Task: estimate the r2SCAN+rVV10 result for the reaction La-O + NH3 → La-NH2 + H-O of one molecule with one La-O bond in vitreous LaAlO3 (at one 2.37 Å bond picked for a low product, with the attacked La bonded to 6 O, and the leaving O to 4 La at angles of 96°, 115° and 138° to the bond, in the product) (remark: a learned potential made the glass; other bonds change too; the attacked bond doesn't fully break).
Answer: Bader charge on La at the site of attack 2.14 e, Bader charge of the leaving oxygen -1.36 e, Bader charge q of the N from the incoming molecule -1.56 e and AIM charge on the hydrogen atom being transferred 0.59 e